Within SOGGA, ZrNi2Zn3 (P6/mmm, #191) is found to have an average DOS within approximately ±0.2 eV of the Fermi level of 0.692 states/eV per atom, an isotropically averaged Drude plasma energy of 4.396 eV, an unscreened plasma energy in the basal plane of 3.756 eV, a bare c-axis plasma frequency ωp,c of 5.454 eV, a product of resistivity and electron mean free path, averaged over directions of 10.84 10⁻¹⁶ Ω m² and an in-plane ρλ product of 13.17 10⁻¹⁶ Ω m².

Within DFT-PBEsol, TiSn2C3 (P63mc, #186) is found to have a lowest ω_opt(Γ) (< 0 if imaginary) of 43.24 cm⁻¹, a mean high-frequency relative permittivity of 11.70, an average lattice thermal conductivity at 300 K of 71.16 W m-1 K-1, a κ_lat ⊥ c at 300 K of 89.05 W m-1 K-1, a c-axis phonon thermal conductivity κph at T = 300 K of 35.36 W m-1 K-1 and a mean κ_lat of the monoisotopic crystal at T = 300 K of 92.98 W m-1 K-1.